Calculated properties

| compound | symmetry | case | method | remark | result |
|---|---|---|---|---|---|
| Be$_2$TeSe | P-4m2 | - | r²SCAN | - | mean atomic volume 19.9 Å^3/atom |
| BaI$_2$O$_6$ | C2/c | electrons in the conduction band | r²SCAN+SOC | - | Seebeck coefficient (1e+18 cm⁻³ doping, 600 K) -689 μV K⁻¹; Seebeck coefficient (1e+19 cm⁻³ doping, 600 K) -491 μV K⁻¹; Seebeck coefficient (1e+20 cm⁻³ doping, 600 K) -294 μV K⁻¹; Seebeck coefficient (1e+21 cm⁻³ doping, 600 K) -106 μV K⁻¹ |
| CuCaP | P6$_3$/mmc | electrons in the conduction band | HSE06+SOC | - | Seebeck coefficient (1e+18 cm⁻³ doping, 600 K) 48 μV K⁻¹; Seebeck coefficient (1e+19 cm⁻³ doping, 600 K) -441 μV K⁻¹; Seebeck coefficient (1e+20 cm⁻³ doping, 600 K) -318 μV K⁻¹; Seebeck coefficient (1e+21 cm⁻³ doping, 600 K) -140 μV K⁻¹ |
| Ba2Cu2HfS5 | C2/m | - | r²SCAN+SOC | The undoped crystal's own electrons and holes change the coefficient by 10 μV/K or more up to 10¹⁹ per cm³ at 600 K and up to 10²⁰ at 900 K, and the second set's often at heavier doping and lower temperature too. Those values, of which some even have their sign reversed, hang on the gap, and on giving electrons and holes the same relaxation time. r2SCAN usually makes a gap too narrow. HSE06 gives these bands a gap of 1.07 eV | undoped electrical conductivity over relaxation time at 300 K 0.00056 ×10¹⁸ per Ω m s; undoped electrical conductivity over relaxation time at 600 K 0.084 ×10¹⁸ per Ω m s; undoped electrical conductivity over relaxation time at 900 K 0.60 ×10¹⁸ per Ω m s |
| FeCuYBaO$_5$ | P4mm | - | PBEsol+U | - | highest polar longitudinal optical phonon frequency 662 cm-1 |
| Ca$_8$SrAs$_6$ | R-3 | - | r²SCAN+rVV10 | - | Sr RMS displacement per axis at 298 K 0.111 angstrom; Ca RMS displacement per axis at 298 K 0.117 angstrom; As RMS displacement per axis at 298 K 0.106 angstrom |
| LaSeF | Pnma | at 300 K | r²SCAN+rVV10 | - | median free path ℓ of the phonons that carry heat 25 nm; median speed of heat-carrying phonons 2.0 km/s; median heat-carrier lifetime 12 ps |
| Ca$_3$SrS$_4$ | Cmmm | - | r²SCAN | - | specific isochoric heat capacity c$_v$ at T = 298 K 0.551 J/(g K) |
| CuHfSiAs | P4/nmm | - | r²SCAN | - | Hf RMS displacement per axis at 298 K 0.060 angstrom; Cu RMS displacement per axis at 298 K 0.092 angstrom; Si RMS displacement per axis at 298 K 0.068 angstrom; As RMS displacement per axis at 298 K 0.067 angstrom |
| orthorhombic Fe3B | Pnma | at 600 K | r²SCAN | - | cutoff frequency for 50% of the phonon heat transport in 100 nm grains 115 cm-1; cutoff frequency for 90% of the phonon heat transport in 100 nm grains 223 cm-1 |
| YCuO3 | Pnma | - | r²SCAN | - | highest polar longitudinal optical phonon frequency 667 cm-1 |
| ZnCa$_2$O$_3$ | Cmc2$_1$ | - | r²SCAN | signs depend on the cell's orientation | ionic part of the EO coefficient r$_{33}$ -1.32 pm/V; ionic part of the EO coefficient r$_{13}$ -0.46 pm/V; ionic part of the EO coefficient r$_{51}$ -0.12 pm/V; ionic part of the EO coefficient r$_{23}$ -0.16 pm/V; ionic part of the EO coefficient r$_{42}$ 0.01 pm/V |